Q: What does HSE06 give for LiGaMn2O6 (R3)?
A: The theoretical widest gap near the Fermi level is 2.289 eV, the theoretical gap between filled and empty levels is 2.289 eV and the largest spin moment on one atom is 3.001 μB.

Task: estimate the rVV10 result for RhMn2NiSe8 (C2/m) (remark: not the ground state).
Answer: density of states within about 0.4 eV of the Fermi level 0.491 states/eV per atom, spin polarisation near the Fermi level -6.26 %, shear modulus (Hill average) 19.54 GPa, Young's modulus (Hill average) 51.78 GPa, highest zone-centre vibration of the computed cell 252.5 cm⁻¹ and largest spin moment on one atom 2.897 μB

Q: What does LDA give for the orthorhombic SnSi3 (100) surface (Pmmn) (12.1 Å film, hydrogen-capped)?
A: The ionization potential is 4.77 eV.

Task: estimate the r2SCAN result for a neutral Pd vacancy in RhPdCuIn (F-43m) (32-atom cell).
Answer: density of states within about 0.4 eV of the Fermi level 0.347 states/eV per atom

Q: What does r2SCAN give for the (100) surface of Pt5NiGeSi2 (I-4m2) (3.9 Å film)?
A: The density of states within about 0.2 eV of the Fermi level is 0.405 states/eV per atom.

Task: estimate the vdW-DF3-opt2 result for the (11-20) surface of HfN (P63/mmc) (7.9 Å film).
Answer: density of states within about 0.2 eV of the Fermi level 0.339 states/eV per atom

Task: estimate the r2SCAN result for monoclinic Sr4Sn2Sb3P (Cm).
Answer: energy of formation -0.88 eV per atom

Q: What does DD-PBE0 give for monoclinic Cs3KAg2Sb2 (Pm)?
A: The theoretical band gap is 1.87 eV.

Task: estimate the r2SCAN+rVV10 result for a Te_S center (site 2 of 3) in enargite Cu3AsS4 (1 in 16).
Answer: substitution energy 1.14 eV

Task: estimate the PBEsol result for the tetragonal Co2Pt (001) surface (I41/amd) (11.0 Å film).
Answer: net moment 1.36 μB per atom

Q: What does MS1 give for the monoclinic Au4Ag3Sn2 (110) surface (C2/m) (7.7 Å film)?
A: The work function is 4.53 eV.

Task: estimate the DD-PBE0 result for tetragonal Ga2S2Te (I41md).
Answer: theoretical band gap 3.11 eV

Q: What does HSEsol give for the hexagonal YZrB4 (11-20) surface (P6/mmm) (9.6 Å film)?
A: The theoretical band gap is 0.00 eV.

Q: What does HSE06+D3(BJ) give for a Sb_Se center (site 1 of 5) in triclinic HfSSe (P1) (1 in 10) (remark: doubtful)?
A: The net spin moment of the cell is 0.000 μB and the largest spin moment on one atom is 0.001 μB.

Task: estimate the PBEsol result for rhombohedral GeSi7C7Sn (R3m).
Answer: density of states within about 0.4 eV of the Fermi level 0.105 states/eV per atom

Q: What does LDA give for a P_O center (1-fold site) in orthorhombic Bi2TiO5 (Cmc21) (1 in 20)?
A: The net spin moment of the cell is 1 μB and the largest spin moment on one atom is 0.310 μB.